Formula, Case, Method, Remark, Share of the named motion in the band [%]
hydroxylated (101) face of α-cristobalite SiO2 with 4.9 OH nm⁻² present as single silanols, "band of the torsion of OH bonded to Hf (one mode per cell) at the reacting site before the step Hf-O-H* + Hf(NMe2)4 → Hf-O-Hf(NMe2)3* + HNMe2 (earlier: HfCl4 binds at O-H and loses Cl as HCl, then H2O replaces the grafted group's Cl with OH, releasing HCl (three times)), 1.6 nm² cell", r²SCAN+rVV10, "less sure, as it couples to atoms that were held", 76